First-principles data

Calculations on FeMnCeGe2 (I-4m2) with PBEsol yield a formation enthalpy of -0.47 eV/atom.
Calculations on W4Nb2TaHf (C2/m) with PET-OMat-S (machine-learned potential) yield a B0 of 213 GPa.
Calculations on HfNbV2N4 (P4/mmm) with PBEsol yield a volume of 9.9 A^3/atom.
Calculations on Al5NbTi2 (I4/mmm) with LDA yield a formation enthalpy of -0.40 eV/atom.